Computed values

a free-standing (101) slab of tetragonal (P42/nmc) HfO2 with 3 cation layers (indexed with a = 3.6 Å, b = 3.6 Å, c = 5.2 Å, slab cell relaxed in plane, per-area values normalized to the as-cut area, no adsorbates) was studied in r²SCAN+rVV10 (remark: not checked against measurements; the film left that phase as it relaxed, and what it became depends on the search), where its mean bond length of surface oxygen with 3 cation neighbours equals 2.16 angstrom, its mean Bader charge qB of μ_3-O at the surface equals -1.34 e, its mean bond length of surface oxygen with 4 cation neighbours equals 2.16 angstrom and its mean Bader charge qB of μ_4-O at the surface equals -1.35 e.

an isolated slab with 5 metal-atom layers built from bulk P21/c ZrO2 in the (-111) orientation (with 6 adsorbed H2O per face in a 44 Å² surface unit cell) was studied in r²SCAN+rVV10 (remark: not checked against measurements), where its mean bond length of surface oxygen with 3 cation neighbours equals 2.13 angstrom, its mean Bader charge qB of μ_3-O at the surface equals -1.32 e, its mean bond length of surface oxygen with 4 cation neighbours equals 2.19 angstrom, its mean Bader charge qB of μ_4-O at the surface equals -1.36 e, its ⟨dM–OH⟩ for 1-coordinate surface OH equals 2.16 angstrom and its ⟨q_Bader⟩ of μ_1-OH at the surface equals -0.69 e.

a free-standing (101) film of 5 cation layers cut from tetragonal (P42/nmc) Hf0.5Zr0.5O2 (indexed on a 3.6 × 3.6 × 5.2 Å cell, Hf and Zr in alternate planes, with 2 H2O taken up on each face per 45 Å² cell) was studied in r²SCAN+rVV10 (remark: not checked against measurements; it may have no barrier to the lower form; sensitive to the arrangement of H; only metastable), where its ⟨dM–O⟩ for μ_3-O at the lower-E_vac surface equals 2.13 angstrom, its average QTAIM atomic charge of O coordinated to 3 cations at the surface with the lower vacuum level equals -1.30 e, its ⟨dM–O⟩ for μ_4-O at the lower-E_vac surface equals 2.26 angstrom, its average QTAIM atomic charge of O coordinated to 4 cations at the surface with the lower vacuum level equals -1.35 e, its average bond length d of OH with 1 cation neighbor on the lower-vacuum-level side equals 2.02 angstrom and its atoms-in-molecules (AIM) charge averaged over OH species bonded to 1 cation on the face with the lower-lying vacuum level equals -0.65 e.